First-principles data

1. InSb-I(110) surface, 13.8 Å film: optB88-vdW ionisation energy 4.5 eV [experimental value: ionisation energy 4.77 eV (single crystal, (110) face, photoelectric threshold)]
2. Sb2As2P3I3, freestanding sheet: GGA-PBEsol (remark: doubtful) ionisation energy 5.3 eV
3. Pt2Se3Te, sheet: GGA-PBE (remark: doubtful) ionisation energy 4.9 eV
4. rutile HfO2(001) surface (space group P4_2/mnm), 4.8 Å film: HSE06@PBE ionisation energy 6.0 eV
5. ordered PtSe0.75S1.25, freestanding sheet: GGA-PBE (remark: doubtful) ionisation energy 5.9 eV
6. Ga2PAs (space group P3m1), (11-20) surface, 3.9 Å film: PBE0@PBE ionisation energy 6.4 eV
7. rhombohedral Al2NP(11-20) surface (space group R3m), 10.3 Å film: r²SCAN ionisation energy 5.1 eV
8. MoSeTe (space group P-3m1), sheet, 2 layers: PBE+D3(BJ) ionisation energy 5.4 eV
9. tetragonal Li2CaGeO4(100) surface (space group I-42m), 7.7 Å film: GGA-PBE ionisation energy 7.0 eV
10. 3R-MoSe2 (space group R3m), freestanding sheet, 2 layers: HSE06@PBE (remark: doubtful) ionisation energy 5.1 eV
11. trigonal barium calcium sulfide (BaCa2S3) (space group P-3m1), (11-20) facet, 8.3 Å film: GGA-PBEsol ionisation energy 4.3 eV
12. orthorhombic BiSbS3 (space group Pnma), freestanding sheet, 1 layer: PBE+D3(BJ) ionisation energy 5.8 eV